First-principles data

Crystal & System & Theory & Remark & Result \\
\hline
Mo(CO)2(ads) → Mo(CO)(ads) + CO(ads) on N-covered Mo(110), initial N coverage 10.7 atoms nm⁻² & 1.12 nm² cell & harmonic transition-state theory on optB88-vdW//rev-vdW-DF2 & the same calculation in rev-vdW-DF2 missed its lab check on clean surfaces' barriers; the surface itself rearranges; the layer has a lower arrangement that the search missed; the barrier may be too high, as the path starts above the reactants' lowest state; the layer rearranges into a higher form than its reference, and a lower one may exist & log10(kf/s⁻¹) at 200 °C -3.2; log10(kf/s⁻¹) at 300 °C -0.4; log10(kf/s⁻¹) at 400 °C 1.5; log10 of the reverse rate constant in s⁻¹ at 300 °C, per site at unit coverages -5.1 \\
H-terminated Si(100)-(2×1) (one H per dimer atom) & band of the Si-Si stretch of Si bonded to three C and Si (mixed with the motion of the slab's own bonds; one mode per cell) at the reacting site after the step Si-H* + SiMe3Cl → Si-SiMe3* + HCl, 1.2 nm² cell & DFT-PBEsol & the product may have lower forms & mean bond length ⟨r⟩ of the stretching bonds 2.372 Å \\